Computed values

| Crystal | Space group | Functional | Energy of mixing from GaAlAsSb and InAlAsSb in the Pmm2 structure [meV/atom] |
|---|---|---|---|
| orthorhombic Al2GaInAs2Sb2 | #42 | DFT-PBEsol | -1.289 |